{"formula": "Zr6N6TeS2", "sg": "P-31m", "xc": "DFT-HSE06", "highest Γ-point phonon frequency of the simulation cell [cm-1]": 677.6, "enthalpy of mixing ΔH_mix from the P-3m1 end members Zr2N2Te and Zr2N2S [meV atom⁻¹]": 42.34}
{"formula": "Ta4CoIr5Al6", "sg": "I-42m", "xc": "SOGGA", "remark": "doubtful: it includes the strain energy of another functional's geometry", "enthalpy of mixing ΔH_mix from the P-4m2 end members Ta2Co3Al3 and Ta2Ir3Al3 [meV atom⁻¹]": -0.230}
{"formula": "Ca3PBr3", "sg": "Pm-3m", "xc": "PET-OMat-S (machine-learned potential)", "formation energy per atom [eV atom⁻¹]": -1.86}
{"formula": "Sr4Pd6Zn2Al7Ga", "sg": "I-42m", "xc": "PET-OMat-S (machine-learned potential)", "B_0 [GPa]": 71}
{"formula": "Cu2InSn", "sg": "Pmmn", "case": "(001) surface, slab thickness = 7.1 Å", "xc": "DFT-PBEsol", "remark": "doubtful", "D(E) averaged from about 0.2 eV below to about 0.2 eV above E_F [states/eV per atom]": 0.380}
{"formula": "ordered In1.5Ga1.5NAs2", "sg": "Cm", "case": "neutral vacant As site (Va_{As}) (site 3 of 3), 36-atom host supercell, chemical potentials taken from the elemental phases", "xc": "MS-B86bl", "remark": "doubtful: it includes the strain energy of another functional's geometry", "formation enthalpy [eV]": 2.59}
{"formula": "K2AlF6", "sg": "P-3m1", "case": "(10-10) surface, slab thickness = 9.7 Å", "xc": "HISS", "WF [eV]": 9.30}
{"formula": "LaRuIn5", "sg": "P4/mmm", "case": "neutral Ru self-interstitial (Ru_{i}), 28 atoms per supercell", "xc": "HISS", "D(E) averaged from about 0.4 eV below to about 0.4 eV above E_F [states/eV per atom]": 0.332}
{"formula": "AuAg", "sg": "Pmma", "case": "(100) surface, slab thickness = 11.9 Å", "xc": "DFT-HSE06", "remark": "doubtful: it includes the strain energy of another functional's geometry", "E_surf [J m-2]": 0.77}
{"formula": "LaYRuCu", "sg": "F-43m", "case": "(110) surface, slab thickness = 12.2 Å", "xc": "WC", "WF [eV]": 2.43}
{"formula": "VMo4Si3", "case": "(101)-oriented film, slab thickness of about 11 Å, surface indexed in the ordered cell", "xc": "DFT-HSE06", "calculated E_gap [eV]": 0.00}
{"formula": "CsCo3O6", "sg": "C2/m", "case": "(100) surface, 9.4 Å film", "xc": "HISS", "remark": "doubtful: the run may have ended in a false, metastable or unconverged electronic or spin state", "calculated E_gap [eV]": 2.08}